First-principles data

monoclinic HfO2 (space group P21/c), Al on Hf's site next to Nb on Hf's site, charge 0, atom: Nb with 7 O at 1.93 to 2.31 Å, part of the defect by HSE06 ΔSCF on r2SCAN geometries (remark: such values missed their lab check, which had only other elements) -> Nb 3d core-level binding energy shift relative to substitutional Nb on the Hf site in charge state +1 -0.47 eV
O vacancy in the near-interface region of crystalline monoclinic HfO2(001) on amorphous SiO2, 2.2 Å into the amorphous SiO2 from interface 1, total charge 0, reaction: among the atoms of Si-Si + HCl, a step that breaks Si-Si and Cl-H and forms Hf-Cl, Hf-O, Si-Cl, Si-O and Si-H by RPBE (remark: one path at one site in one model; not checked against measurements) -> reaction energy ΔEr (EFS − EIS) -1.17 eV